{"compound": "3R-MoS2", "system": "Cr_i defect", "method": "r2SCAN+rVV10 with HSE06 band edges", "remark": "a lower state may be missing; less sure for a partly filled d or f shell; a charge may not be stable", "transition level above valence band (+2/+1) [eV]": 0.24, "transition level below conduction band (+2/+1) [eV]": 1.19}
{"compound": "MgO", "space_group": "Fm-3m", "system": "interstitial F, charge -1, no free-carrier scattering, 1e20 defects/cm³", "method": "r2SCAN + T-matrix and Boltzmann transport", "remark": "this method missed its lab check on dopants that give free carriers; the defect's scattering is probably a little low; may not be converged in the phonon mesh", "reduction of the lattice thermal conductivity at 300 K [%]": 34, "added thermal resistivity at 300 K [m K/kW]": 9.7}
{"compound": "t-phase ZrO2 (P42/nmc) with 6.25% Sc (cation-site basis) and 1.56% compensating O vacancies (O-site basis)", "system": "clamped to the polar phase's (001) plane at +1% biaxial strain, in its own lowest orientation, one quasi-random Zr30Sc2O63 cell", "method": "DFT-PBEsol", "remark": "not checked against measurements", "mean optical permittivity": 5.47}
{"compound": "reaction of aqueous [GaCl2(H2O)4]⁺ with Cl⁻ yielding dissolved [GaCl3(H2O)] plus 3 H2O", "method": "ωB97M-V/SMD//B3LYP-D4 with 12 explicit outer waters", "remark": "this method missed its lab check; the method's mean absolute error on like measurements is 1.8 log units", "log10 of the binding constant at 25 °C": -3.1, "standard Gibbs energy of reaction at 25 °C [kJ/mol]": 17.4}
{"compound": "gas-phase ion-pair formation e⁻ + Rh(EtCp)(C2H4) → Rh(EtCp)⁻ + C2H4⁺ + e⁻", "method": "r2SCAN-D4//ωB97X-D3(BJ)", "remark": "not checked against measurements", "thermochemical threshold energy at 0 K [eV]": 11.54}
{"compound": "gas-phase reaction GaMe2(NHEt) → GaMe2 + NHEt", "method": "r2SCAN-D4//PBE0-D3(BJ)", "remark": "not checked against measurements", "bond dissociation enthalpy at 298 K [kJ/mol]": 338.1}
{"compound": "amorphous Si3N4 with 4.3 NH2 and 4.3 NH per nm²", "system": "reaction [C11H19O2]* + Ru(EtCp)2 → EtCp* + [C11H19O2]Ru(EtCp) (Ru(EtCp)2 = bis(ethylcyclopentadienyl)ruthenium) at a full inhibitor layer of 2,2,6,6-tetramethyl-3,5-heptanedione (enol) (bound by Hthd + NH2* → C11H19O2* + NH3; 1.7 per nm²), less one molecule per cell,, 1.16 nm² cell, gas at 10 Pa", "method": "transition-state theory on HSE06-D3(BJ)//r2SCAN+rVV10", "remark": "not checked against measurements; crowded by its periodic images; from a constrained structure, not a true saddle; its edge-sharing tetrahedra may be unusually reactive; one patch of a glass that a learned potential made; the reference layer relaxed to a lower form; the slab has a lower form; with estimated vibrations", "log10 of the rate constant of the reaction from the adsorbed state in s⁻¹ (250 °C)": -61.0}
{"compound": "hydroxylated monoclinic ZrO2(001), with 7.5 bridging OH per nm²", "system": "surface Zr atom (bonded to 7 O; 1.5 Å below the surface's top heavy atom; one of 4 alike)", "method": "r2SCAN ΔSCF on r2SCAN+rVV10 geometries", "remark": "its lab check passed, but had no case like this; less sure for a transition metal in a compound", "core-level Zr 3d5/2 binding-energy shift (relative to the substrate's own line) [eV]": 0.14, "initial-state part of the Zr 3d5/2 shift (relative to the substrate's own line) [eV]": -0.05, "final-state (screening) part of the Zr 3d5/2 shift (relative to the substrate's own line) [eV]": 0.19}
{"compound": "gaseous Cr(CO)5", "method": "PBE0-D3(BJ)", "shortest Cr-C distance (centre to ligand) [Å]": 1.820, "longest Cr-C distance (centre to ligand) [Å]": 1.893, "intrinsic atomic orbital charge on the central Cr [e]": 0.38, "Bader charge on the central Cr [e]": 1.15}
{"compound": "symmetric cleavage of the isolated [LiI]2 dimer into two neutral LiI units", "method": "ωB97M-V//ωB97X-D3(BJ)", "remark": "not checked against measurements", "bond dissociation energy at 0 K [eV]": 1.89}
{"compound": "amorphous SiO2 with 4.1 OH per nm²", "system": "reaction O-H* + Ru(EtCp)2 → O-Ru(EtCp)* + EtCpH (Ru(EtCp)2 = bis(ethylcyclopentadienyl)ruthenium) at a full inhibitor layer of CF3COOH (bound by CF3COOH + OH* → C2O2F3* + H2O; 3.4 per nm²), less one molecule per cell,, 1.45 nm² cell, gas at 10 Pa", "method": "transition-state theory on r2SCAN+rVV10", "remark": "not checked against measurements; an unconfirmed saddle; one patch of a glass that a learned potential made; the separated products may be too high; the slab has a lower form; with estimated vibrations", "log10 of the net rate per site in s⁻¹, ignoring competing reactions (150 °C)": -24.2, "log10 of the net rate per site in s⁻¹, ignoring competing reactions (250 °C)": -20.2, "log10 of the net rate per site in s⁻¹, ignoring competing reactions (350 °C)": -17.5}
{"compound": "hexagonal Nb1 Pb1 S2", "space_group": "P63/mmc", "system": "r2SCAN structure", "method": "DFT-PBEsol", "product ρλ of resistivity and mean free path (constant mean free path, along a) [×10⁻¹⁶ Ω m²]": 18.1, "product ρλ of resistivity and mean free path (constant mean free path, along c) [×10⁻¹⁶ Ω m²]": 52.2, "product ρλ of resistivity and mean free path (constant mean free path, from the conductivity's mean over directions) [×10⁻¹⁶ Ω m²]": 23.1}